Computed values

- SrZnIn2 (space group Cmcm): r²SCAN free-carrier plasma frequency 4.99 eV, √⟨v_F²⟩ 8.19 ×10⁵ m/s, product of resistivity and mean free path 16.9 ×10⁻¹⁶ Ω m², lowest plasma frequency ωp 3.43 eV, ωp,max 5.90 eV, best-axis ρλ 12.4 ×10⁻¹⁶ Ω m²
- Sc₂HoRb₃S₆ (space group C2/m): r²SCAN+rVV10 formation energy per atom -2.07 eV per atom
- ZnAgMg₃ (space group Pmmn): r²SCAN color coordinate L* 92, a* (CIELAB colour) -2, CIELAB b* 0.00, chroma C* 2
- Mn2TiSb (space group Fm-3m), 121Sb Mössbauer spectrum: r²SCAN chemical isomer shift of antimony with respect to InSb 3.27 mm/s, Mössbauer quadrupole coupling of antimony 0.00 mm/s
- GaGeMoO6 (space group P42nm): r²SCAN+U modulus of rigidity 131 GPa, Young modulus 333 GPa, ν 0.27, crystal density 6.10 g/cc, modulus of hydrostatic compression 244 GPa, elastic anisotropy index Aᵁ 0.87
- Co₁₁Y₃B₄ (space group P6/mmm): r²SCAN on-site magnetic moment m_B -0.03 μB
- Ni₃MnY₂P₄ (space group P4̄m2): r²SCAN cell volume per atom 14.7 Å^3/atom
- Sn₂In₃Mg₄ (space group P1̄): r²SCAN occupation n_5p per Sn atom 3.2, EF-referenced center of mass of the occupied Sn 5p partial DOS -2.97 eV